HSE06-D3(BJ)//r2SCAN+rVV10 predicts that a neutral Te atom on Ge's site in Ge(111) surface covered with adsorbed hydrogen (surface supercell of 1.25 nm²) (remark: r2SCAN+rVV10 missed its lab check; its electronic state is in doubt) has an energy of segregation from the 8th to the 4th atomic layer (negative when favoured) of 0.04 eV.